Simulation summary

K2TaNbO6 (space group #38), neutral O vacancy (V_O) (site 3 of 5), 30-atom supercell, elemental reference states by r2SCAN => formation enthalpy 6.20 eV
Si4GeC3 (space group P-43m), neutral Ge-on-Si antisite, 32-atom cell, from the pure elements by PET-OMat-S (machine-learned potential) => formation enthalpy 0.80 eV
Al4P3As (space group Cm), neutral As-on-Al antisite (site 1 of 4), 48-atom cell, from the pure elements by PBE => formation enthalpy 2.48 eV
WNbS2Se2 (space group P3m1), neutral Li interstitial, 24-atom cell, from the pure elements by PET-MAD-S 1.6 (machine-learned potential) (remark: doubtful: it includes the strain energy of another functional's geometry) => formation enthalpy -1.95 eV
Sn2Ge5Si5 (space group #1), neutral Sn-on-Si antisite (Sn_Si) (site 1 of 5), 36-atom supercell, elemental reference states by PBE (remark: doubtful: it includes the strain energy of another functional's geometry) => formation enthalpy 0.11 eV
PbPd2As2 (space group P4/nmm), neutral Pb-on-Pd antisite (5-fold site), 30-atom cell, from the pure elements by SevenNet-l3i5 (machine-learned potential) (remark: doubtful: it relaxed to a cell whose proportions differ from the given one's by over 8%) => formation enthalpy 1.23 eV
ScAl3O6 (space group #8), neutral Al vacancy (V_Al) (site 2 of 3), 30-atom supercell, elemental reference states by PBEsol => formation enthalpy 11.51 eV
AlGaP2 (space group #156), neutral Ga vacancy (V_Ga) (site 2 of 2), 32-atom supercell, elemental reference states by PBEsol (remark: doubtful: it includes the strain energy of another functional's geometry) => formation enthalpy 4.30 eV
B2NP (space group #156), neutral B vacancy (V_B) (4-fold site), 36-atom supercell, elemental reference states by PET-OMat-S (machine-learned potential) => formation enthalpy 1.21 eV
Te-I, neutral Te vacancy (V_Te), 27-atom supercell, elemental reference states by PBE+D3(BJ) (remark: doubtful) => formation enthalpy 0.81 eV; vs measured: Te (P3121): vacancy formation energy = 0.8 eV (single crystal, approximate, from quenched-in acceptor concentration attributed to vacancies, quenching)
Hf3ZrO8 (space group I-42m), neutral O vacancy (next to 1 Hf and 1 Zr), 24-atom cell, from the pure elements by PBE => formation enthalpy 5.88 eV
Al4Sb3As (space group #215), neutral As self-interstitial (As_i), 32-atom supercell, elemental reference states by PBEsol => formation enthalpy 2.15 eV